crystal & system & method & average effective coordination number of Mg & mean interatomic distance from Mg to its bonded neighbors [Å] & average effective coordination number of Hf & mean interatomic distance from Hf to its bonded neighbors [Å] & average effective coordination number of Zr & mean interatomic distance from Zr to its bonded neighbors [Å] \\
\hline
polar orthorhombic (Pca21) Hf0.75Zr0.25O2 with Mg on 3.12% of the cation sites and compensating vacancies on 1.56% of the O sites & stress-free, one quasi-random Hf23Zr8MgO63 cell & r2SCAN+rVV10 & 5.6 & 2.109 & 6.7 & 2.130 & 6.6 & 2.136 \\